PET-OMAD-S (machine-learned potential) predicts that CuGaLa [P63/mmc, hexagonal] has a frequency of the lowest Γ-point optical mode (negative values denote imaginary frequencies) of -45.99 cm⁻¹.

PBEsol predicts that GaH6Ru [R-3, rhombohedral] has a frequency of the lowest Γ-point optical mode (negative values denote imaginary frequencies) of -655.5 cm⁻¹.